First-principles data

| Crystal | Symmetry | Case | Theory | Remark | Result |
|---|---|---|---|---|---|
| NiAl | Pm-3m | free-standing 0.72 nm thick (100) film, 5 atomic layers, both faces Al-terminated, with 6.1 N atoms/nm² adsorbed in an ordered layer on the top face | RPBE on rescaled r²SCAN geometries | not checked against measurements | adsorption energy per N atom (against ½ N2, negative if bound, without zero-point energy) -0.69 eV |
| CH₂NH₂(a) → CHNH₂(a) + H(a) on the W(110) facet | - | - | harmonic transition-state theory on optB88-vdW//rev-vdW-DF2 | the same calculation in rev-vdW-DF2 missed its lab check on barriers | log10 of the forward rate constant in s⁻¹ (200 °C) 8.0; log10 of the forward rate constant in s⁻¹ (300 °C) 8.9; log10 of the forward rate constant in s⁻¹ (400 °C) 9.5; log10 of the backward rate constant in s⁻¹ (300 °C, per site at unit coverages) 4.9 |
| α-cristobalite SiO2(101) with 4.9 single silanols per nm² | - | reaction O-AlMe(OiPr)* + H → O-AlMe(OCMe2)* + H2 (hydrogen abstraction by a radical; following O-H* + AlMe2(OiPr) → O-AlMe(OiPr)* + CH4; the grafted Al is bonded to one O and one OH of the surface), 1.63 nm² cell | transition-state theory on ωB97M-V//r²SCAN+rVV10 | not checked against measurements | log10 of the rate of crossing the barrier in s⁻¹ (from the gas at 1 Torr, per free site, 100 °C) 3.4; log10 of the rate of crossing the barrier in s⁻¹ (from the gas at 1 Torr, per free site, 200 °C) 3.8; log10 of the rate of crossing the barrier in s⁻¹ (from the gas at 1 Torr, per free site, 300 °C) 4.1; log10 of the rate of crossing the barrier in s⁻¹ (from the gas at 1 Torr, per free site, 400 °C) 4.3 |
| a-InGaZnO₄ (cooling rate 270 K/ps) | - | O atom (bonded to 2 In and 2 Zn; 3.89 Å from the defect) at an O vacancy holding two H (charge +2; as one H on metal and a hydroxyl; the missing O was bonded to 2 Ga and 1 Zn; nearest metals Ga at 1.8 Å, Zn at 1.9 Å, Ga at 2.4 Å, In at 2.8 Å and Zn at 3.6 Å) | r²SCAN | not checked against measurements; a learned potential made the glass; includes a lasting rearrangement of the glass; without the cell's charged background, about 0.2 eV higher per unit of positive charge; with the core hole its sign may differ | initial-state O 1s binding-energy shift (relative to its element's mean in the defect-free film) 0.15 eV; initial-state O 1s binding-energy shift (relative to the same atom without the defect) 0.34 eV |
| wurtzite gallium nitride | - | calcium dopant on a gallium site, energetically preferred configuration in each charge state | DD-r²SCAN | not checked against measurements | relaxation volume (charge -1, Fermi level at the valence band top) 11.1 Å³; relaxation volume (charge -1, Fermi level at the conduction band bottom) 5.1 Å³; slope of the formation energy with tensile biaxial strain in the (001) plane (charge -1, Fermi level at the valence band top) -230 meV/%; slope of the formation energy with tensile strain under uniaxial stress along [100] (charge -1, Fermi level at the valence band top) -77 meV/% |
| MgO in the B1 (NaCl) phase | - | R3̄m film in (111) orientation, strained +1% along both in-plane directions | GGA-PBEsol | not checked against measurements | strain energy relative to the stress-free cell 4.5 meV per formula unit; mean in-plane stress (positive if tensile) 3.8 GPa |
| Pca2_1 ZrO₂ (011) slab in vacuum (8 cation layers) | - | polar axis along c, each face with 3 extra O in peroxide form per 38 Å² surface cell | r²SCAN+rVV10 | the same calculation in HSE06 missed its lab check; the k-mesh can miss a band edge | ionisation energy (from the bulk band edge, polarization's positive face) 7.95 eV; ionisation energy (from the bulk band edge, polarization's negative face) 8.77 eV |
| Ta solute atom at the Σ3 (112) symmetric tilt grain boundary about [11̄0] in fcc Rh | - | solute coverage of one atom per 0.71 nm² | r²SCAN | this method missed its lab check | segregation energy from a substitutional site in bulk Rh (negative if bound) (most stable site) 0.10 eV |
| fcc Cu with a Σ19 (116)[11̄0] symmetric tilt grain boundary | - | - | RPBE | not checked against measurements; a lower structure may exist; the work of separation may be too high; may not be converged; the cut leaves faces that lie above the crystal's plain ones; may depend on the cell's size | work of separation 2.17 J/m² |
| hexagonal Ca1 Ga1 Ge1 | P6₃/mmc, hexagonal | relaxed using the r2SCAN functional | r²SCAN with spin–orbit coupling + Boltzmann transport with a constant mean free path | not checked against measurements | transverse orbital magnetoresistance Δρ/ρ (averaged over three axes, with field times mean free path at 100 T nm) 1.9 %; transverse orbital magnetoresistance Δρ/ρ (averaged over three axes, with field times mean free path at 1000 T nm) 42 %; longitudinal orbital magnetoresistance Δρ/ρ (averaged over three axes, with field times mean free path at 100 T nm) 0.37 %; longitudinal orbital magnetoresistance Δρ/ρ (averaged over three axes, with field times mean free path at 1000 T nm) 10 % |
| splitting of surface-bound CH₂CCH into surface-bound CH₂CC and one hydrogen adatom on the (001) face of beta-Mo₂N terminated by molybdenum and nitrogen | - | - | RPBE//rev-vdW-DF2 | the program warned about an electronic state | activation barrier from the adsorbed reactant 0.28 eV |
| polar Pca2₁ phase of ZrO₂ with 3.12 cat.% Ca and compensating vacancies on 1.56% of O sites | - | -3% biaxially strained (111) film, disorder represented by a single Zr₃₁CaO₆₃ SQS, concerted polarization flip via Pbcm as the oxygens pass between cations from one side of their plane to the other | DFT-LDA | the same calculation in r2SCAN+rVV10 missed its lab check; real films switch at far lower fields | intrinsic coercive field from the path's steepest slope (forward) 12.7 MV/cm; intrinsic coercive field from the path's steepest slope (backward) 15.5 MV/cm |
| O interstitial at the asymmetric Σ27 (1 4̄ 1)/(1̄1 4̄ 5) grain boundary in bcc Mo (θ = 35.4°) | - | MLFF-screened site, rank 74 out of 87 counting from the most stable, areal solute concentration 0.79 atoms/nm² | LAK + Landauer transport | the same calculation in r2SCAN missed its lab check on pure metals' clean boundaries | specific resistance added to the clean boundary's 0.065 fΩ m²; specific resistance 1.06 fΩ m²; mean electron reflection probability (incident from the (1 -4 1) grain) 55.9 %; mean electron reflection probability (incident from the (-11 -4 5) grain) 55.1 %; Landauer conductance per area 0.5229 ×10¹⁵ S/m² |
| the gas-phase dissociative ionization e⁻ + VOCl3 → VCl3 + O⁺ + 2 e⁻ | - | - | B2GP-PLYP-D3(BJ)//ωB97X-D3(BJ) | not checked against measurements | thermochemical threshold energy at 0 K 20.17 eV |
| the aqueous equilibrium [Ru(C3H4N2)(H2O)5]²⁺ ⇌ [Ru(C3H4N2)(OH)(H2O)4]⁺ + H⁺ | - | ligand, in any protonation state: imidazole | ωB97M-V/SMD//B3LYP-D4 with 12 explicit outer waters | this method missed its lab check; the method's mean absolute error on like measurements is 1.6 log units | pKa at 25 °C 8.3; standard Gibbs energy of reaction at 25 °C 47.2 kJ/mol |
| CCCHCCHCC* on Ru(101̄5) | - | - | rev-vdW-DF2 | this method missed its lab check | formation energy (against CH4(g) and H2(g)) 7.21 eV |
| ZrO₂ in the polar orthorhombic (Pca2₁) phase with anion-site N (6.25%) and compensating vacancies on 3.12% of the O sites | - | Zr₃₂O₅₈N₄ supercell, zero stress | DFT-LDA | not checked against measurements; the polar phase is strongly distorted; a more distorted form of the stress-free polar phase is lower | Hill bulk modulus 230 GPa; Hill shear modulus 96 GPa |
| near-interface Si dangling bond backed by three C, SiO₂ on 4H-SiC(112̄0) | - | 0.8 Å into the 4H-SiC from interface 2, total charge +1, reaction: Si-H + H on an anion → bare Si + H2 | r²SCAN + harmonic transition-state theory | one path at one site in one model; the H2 is bound to the site; only H's modes are counted; no tunnelling; the same calculation in HSE06 missed its lab check | kinetic isotope effect on the forward rate, hydrogen over deuterium (at 125 °C) 3.3; kinetic isotope effect on the forward rate, hydrogen over deuterium (at 400 °C) 2.3; kinetic isotope effect on the reverse rate, hydrogen over deuterium (at 125 °C) 1.6; kinetic isotope effect on the reverse rate, hydrogen over deuterium (at 400 °C) 1.6 |
| interstitial O near the interface of SiO2 on Si3N4 | - | 2.9 Å into the amorphous Si3N4 from interface 1, bonded to 2 Si at charge +1, bonded to 2 Si at charge -2 | HISS | one site in one model; shallow levels aren't counted; includes a wider rearrangement of the stack | stable charge with the Fermi level at the VBM of amorphous Si3N4 1 e; stable charge with the Fermi level at the CBM of amorphous Si3N4 -2 e |
| aqueous half-reaction [CrO2Cl2(H2O)2] + 3 H⁺ + 3 e⁻ ⇌ [CrCl2(OH)(H2O)3] | - | - | PBE0-D3(BJ)/SMD//B3LYP-D4 with 12 explicit outer waters | the method's mean absolute error on like measurements is 0.19 V | standard reduction potential vs SHE 1.80 V |
| gas-phase electron–Si(SiH₃)Cl₃ collision process yielding the Si(SiH₃)Cl₂⁺ fragment ion, a neutral Cl atom and 2 free electrons | - | - | r²SCAN-D4//ωB97X-D3(BJ) | not checked against measurements | thermochemical threshold energy at 0 K 11.88 eV |
| gaseous CClBrI⁻ | - | singlet, anion of: bromochloroiodomethyl radical | ωB97X-D3(BJ) | - | C-Cl distance 1.834 Å; C-Br distance 2.029 Å; C-I distance 2.243 Å; Br-C-Cl angle 104 degrees; Br-C-I angle 103 degrees; Cl-C-I angle 104 degrees |
| orthorhombic Ba1 Pd1 | Cmcm, orthorhombic | geometry optimized at the r²SCAN level, axis convention a < c < b | PBEsol + Boltzmann transport with a constant mean free path | the same calculation in r2SCAN missed its lab check; the mean Hall coefficient's sign depends on the scattering that is assumed; so anisotropic that a polycrystal's value can lie far from the mean | ordinary weak-field Hall coefficient at 295 K (negative if electron-like) (field along a) -2.92 ×10⁻¹⁰ m³/C; ordinary weak-field Hall coefficient at 295 K (negative if electron-like) (field along b) 47.6 ×10⁻¹⁰ m³/C; ordinary weak-field Hall coefficient at 295 K (negative if electron-like) (field along c) -73.0 ×10⁻¹⁰ m³/C; ordinary weak-field Hall coefficient at 295 K (negative if electron-like) (averaged over directions) -9.45 ×10⁻¹⁰ m³/C |
| ion-pair production in the gas phase (e + TaF₅(CO) → CO⁺ + TaF₅⁻ + e) | - | - | ωB97M-V//ωB97X-D3(BJ) | not checked against measurements | thermochemical threshold energy at 0 K 13.40 eV |
| pristine RuAl (110) facet | - | surface Ru atom (bonded to H, 6 Al and 4 Ru, and to 2 B of the adsorbate; 0.2 Å above the adsorbate-free surface's top heavy atom) beside reacted B2H6 (split into B2H4 (on Ru) and 2 × H (on Ru)), θ = 1.00 nm⁻² | r²SCAN on r²SCAN+rVV10 geometries | other products may be lower | Bader charge of Ru (ground state) -1.33 e; Bader charge of Ru (with the core hole, counting its charge) -1.30 e |
| one Li atom on free-standing graphene with a six-atom hole (one ring) whose 6 rim atoms are replaced by O | - | - | HSE06+rVV10 on r²SCAN+rVV10 geometries | the same calculation in r2SCAN+rVV10 missed its lab check | binding energy (at its deepest site, against the free atom, positive if bound) 1.82 eV; energy relative to an adatom on the pristine sheet (at its deepest site) -0.50 eV |
| amorphous In-Ga-Zn-O (In:Ga:Zn = 2:1:3) | - | Zn atom (neighbours O at 1.96, 1.97, 1.97 and 1.98 Å; nearest metal Zn at 2.72 Å), defect-free, melt-quenched sample 1 | r²SCAN | not checked against measurements; a learned potential made the glass | initial-state Zn 1s binding-energy shift (relative to its element's mean in the defect-free film) 0.16 eV |
| EtOH adsorbed on hydroxylated monoclinic HfO2(-111), with 2.3 terminal OH and 2.3 bridging OH per nm² | - | undissociated, 0.76 molecules/nm² | rev-vdW-DF2//r²SCAN+rVV10 | not checked against measurements | adsorption energy (negative if bound) -1.31 eV |
| dehydrogenation of Hacac* to acac* and H* over Ir(111) | - | Hacac: acetylacetone (enol), acac: acetylacetonate | optB88-vdW//rev-vdW-DF2 | not checked against measurements | reaction energy (each species adsorbed separately) -0.12 eV |
| diamond cubic silicon | - | pair made of gallium on a lattice site and carbon on a lattice site, C3v-symmetric defect, net charge -1 | PBEsol at r²SCAN's lattice | - | mean distance from C to 3 Si neighbours (for the defect's C, 64-site cell, one k-point) 1.972 Å |
| h-boron nitride | P6₃/mmc, hexagonal | boron-site vacancy, at the experimental lattice constants, -1 charge state, spin-1, near-D_3h symmetry | r²SCAN on HSE06 geometries | such values missed their lab check; not corrected for spin contamination | zero-field splitting D (spin-spin part only) 3025 MHz; size of the zero-field splitting E (spin-spin part only) 0.00 MHz |
| gas-phase dissociation AlMe(NH3) → AlMe + NH3 | - | - | CCSD(T)//ωB97X-D3(BJ) | not checked against measurements | bond dissociation energy at 0 K 0.41 eV |